First-principles data

NaTaN₂ (I4̄2d) | HISS (remark: doubtful) | hole conductivity effective mass (directional harmonic mean) 1.248 mₑ
RbHgBiBr6 (P312) | mBEEF (remark: doubtful) | hole conductivity effective mass (directional harmonic mean) 6.916 mₑ